Computed values

Crystal  Symmetry  System  Method  Remark  Calculated Eg [eV]
PbSnSSe  R3m  +0.8% (0001) biaxial strain  r²SCANh  doubtful: the step to a band edge, which was taken from another method's bands, may not hold here  0.00